First-principles data

α-cristobalite SiO2(101) with OSi(CH3)3 and OH surface densities of 2.4 and 2.4 nm⁻², respectively, band of the symmetric C-H stretch of CH3 bonded to Si (3 modes per cell) at the reacting site before the step O-H* + HfCl4 → O-HfCl3* + HCl, 1.6 nm² supercell by PBEsol (remark: not checked against measurements; one of several forms of this termination) -> per-cell infrared absorption intensity for light polarized normal to the surface 4.3 km/mol
Aurivillius-phase SrBi2Ta2O9 [Cmc21, no. 36], Ir substitutional on Bi, under the most favourable growth conditions for the dopant, Δμ_Ir = 0 eV and Δμ_Bi = -1.24 eV relative to the elemental phases by r²SCAN with HSE06 band edges (remark: an unsure finite-size correction; not checked against measurements) -> formation energy at the VBM for charge state +6 -5.19 eV